rev-vdW-DF2 gives an ordered monolayer of the carboxylic acid C19H38O2 (R-COOH → RCOO* + ½ H2, R = octadecyl) on bare Pt(111) (3.75 molecules per nm², 1 per cell) (remark: this kind of calculation missed its lab check) a monolayer thickness (from the uncoated surface's top atom to the molecules', not counting H) of 17.7 Å. rev-vdW-DF2 gives an ordered monolayer of the sulfonic acid C6H6O3S (R-SO3H → RSO3* + H*, R = phenyl, H* on a surface anion) on bare monoclinic ZrO2(001) substrate (3.73 molecules per nm², 1 per cell) (remark: this kind of calculation missed its lab check; includes a rearrangement of the surface) a monolayer thickness (from the uncoated surface's top atom to the molecules', not counting H) of 5.4 Å. rev-vdW-DF2 predicts that an ordered monolayer of the phosphonic acid C6H2F5O3P (R-PO(OH)2 → RPO3H* + ½ H2, R = pentafluorophenyl) on unmodified ruthenium (0001) (2.65 molecules per nm², 1 per cell) (remark: this kind of calculation missed its lab check) has a monolayer thickness (from the uncoated surface's top atom to the molecules', not counting H) of 8.7 Å. rev-vdW-DF2 predicts that an ordered monolayer of the alcohol C12H26O (R-OH → RO* + ½ H2, R = dodecyl) on bare Ir(111) (3.93 molecules per nm², 1 per cell) (remark: this kind of calculation missed its lab check) has a monolayer thickness (from the uncoated surface's top atom to the molecules', not counting H) of 11.9 Å. rev-vdW-DF2 predicts that an ordered monolayer of the amine C12H27N (R-NH2 → RNH2*, R = dodecyl) on unmodified palladium (111) (5.09 molecules per nm², 1 per cell) (remark: this kind of calculation missed its lab check; r2SCAN+rVV10's magnetism here may be an artefact) has a monolayer thickness (from the uncoated surface's top atom to the molecules', not counting H) of 15.3 Å. rev-vdW-DF2 predicts that an ordered monolayer of the phosphonic acid C18H39O3P (R-PO(OH)2 → RPO3H* + ½ H2, R = octadecyl) on bare WC(0001), ending in W (3.9 molecules per nm², 2 per cell) (remark: this kind of calculation missed its lab check) has a monolayer thickness (from the uncoated surface's top atom to the molecules', not counting H) of 19.0 Å. rev-vdW-DF2 predicts that an ordered monolayer of the phosphonic acid C18H39O3P (R-PO(OH)2 → RPO3H* + ½ H2, R = octadecyl) on clean NiAl(110) (3.46 molecules per nm², 2 per cell) (remark: this kind of calculation missed its lab check) has a monolayer thickness (from the uncoated surface's top atom to the molecules', not counting H) of 17.2 Å. rev-vdW-DF2 predicts that an ordered monolayer of the amine C4H11N (R-NH2 → RNH2*, R = butyl) on unmodified rhodium (111) (4.02 molecules per nm², 1 per cell) (remark: this kind of calculation missed its lab check) has a monolayer thickness (from the uncoated surface's top atom to the molecules', not counting H) of 5.4 Å. rev-vdW-DF2 gives an ordered monolayer of the amine C10H6F17N (R-NH2 → RNH2*, R = 1H,1H,2H,2H-perfluorodecyl) on clean RuAl(110) (3.19 molecules per nm², 2 per cell) (remark: this kind of calculation missed its lab check; r2SCAN+rVV10's magnetism here may be an artefact) a monolayer thickness (from the uncoated surface's top atom to the molecules', not counting H) of 12.9 Å. rev-vdW-DF2 gives an ordered monolayer of the thiol C12H10S (R-SH → RS* + H*, R = biphenyl-4-yl, H* on a surface anion) on clean GaN(10-10) (2.43 molecules per nm², 2 per cell) (remark: this kind of calculation missed its lab check) a monolayer thickness (from the uncoated surface's top atom to the molecules', not counting H) of 6.5 Å. rev-vdW-DF2 gives an ordered monolayer of the alcohol C18H38O (R-OH → RO* + H*, R = octadecyl, H* on a surface anion) on bare AlN(10-10) (3.24 molecules per nm², 1 per cell) (remark: this kind of calculation missed its lab check) a monolayer thickness (from the uncoated surface's top atom to the molecules', not counting H) of 15.0 Å. rev-vdW-DF2 predicts that an ordered monolayer of the phosphonic acid C6H2F5O3P (R-PO(OH)2 → RPO3H* + ½ H2, R = pentafluorophenyl) on bare Ta(110) (4.35 molecules per nm², 2 per cell) (remark: this kind of calculation missed its lab check) has a monolayer thickness (from the uncoated surface's top atom to the molecules', not counting H) of 8.8 Å. rev-vdW-DF2 gives an ordered monolayer of the alkene C12H7F17 (C-H* + R-CH=CH2 → C-CH2CH2R*, R = 1H,1H,2H,2H-perfluorodecyl) on H-passivated diamond(111) surface, with every outermost C atom capped by one H (3.65 molecules per nm², 2 per cell) (remark: this kind of calculation missed its lab check) a monolayer thickness (from the uncoated surface's top atom to the molecules', not counting H) of 15.0 Å. rev-vdW-DF2 predicts that an ordered monolayer of the carboxylic acid C13H26O2 (R-COOH → RCOO* + ½ H2, R = dodecyl) on bare Al(111) (4.84 molecules per nm², 1 per cell) (remark: this kind of calculation missed its lab check) has a monolayer thickness (from the uncoated surface's top atom to the molecules', not counting H) of 15.3 Å. rev-vdW-DF2 gives an ordered monolayer of the phosphonic acid C8H19O3P (R-PO(OH)2 → RPO3H* + H*, R = octyl, H* on a surface anion) on bare hexagonal La2O3(0001) (2.99 molecules per nm², 2 per cell) (remark: this kind of calculation missed its lab check; protons moved, so the layer isn't quite the equation's product; includes a rearrangement of the surface) a monolayer thickness (from the uncoated surface's top atom to the molecules', not counting H) of 8.0 Å. rev-vdW-DF2 gives an ordered monolayer of the thiol C10H5F17S (R-SH → RS* + H*, R = 1H,1H,2H,2H-perfluorodecyl, H* on a surface anion) on pristine (1-102) face of the α polymorph of Al2O3 (2.05 molecules per nm², 1 per cell) (remark: this kind of calculation missed its lab check) a monolayer thickness (from the uncoated surface's top atom to the molecules', not counting H) of 9.1 Å. rev-vdW-DF2 predicts that an ordered monolayer of C6H6O (R-OH → RO* + H*, R = phenyl, H* on a surface anion) on uncoated rutile-phase GeO2(110) (4.2 molecules per nm², 3 per cell) (remark: this kind of calculation missed its lab check; sensitive to the slab's thickness; protons moved, so the layer isn't quite the equation's product) has a monolayer thickness (from the uncoated surface's top atom to the molecules', not counting H) of 4.3 Å. rev-vdW-DF2 predicts that an ordered monolayer of the thiol C11H24OS (R-SH → RS* + ½ H2, R = 11-hydroxyundecyl) on unmodified gold (111) (5.49 molecules per nm², 2 per cell) (remark: this kind of calculation missed its lab check; without the metal adatoms that real thiolates bind; without the herringbone reconstruction) has a monolayer thickness (from the uncoated surface's top atom to the molecules', not counting H) of 15.9 Å. rev-vdW-DF2 gives an ordered monolayer of the amine C12H27N (R-NH2 → RNH2*, R = dodecyl) on bare TiC(100) (4.29 molecules per nm², 2 per cell) (remark: this kind of calculation missed its lab check) a monolayer thickness (from the uncoated surface's top atom to the molecules', not counting H) of 13.9 Å. rev-vdW-DF2 gives an ordered monolayer of the phosphonic acid C6H6F9O3P (R-PO(OH)2 → RPO3H* + H*, R = 1H,1H,2H,2H-perfluorohexyl, H* on a surface anion) on pristine anatase TiO2(101) (3.45 molecules per nm², 2 per cell) (remark: this kind of calculation missed its lab check) a monolayer thickness (from the uncoated surface's top atom to the molecules', not counting H) of 9.9 Å.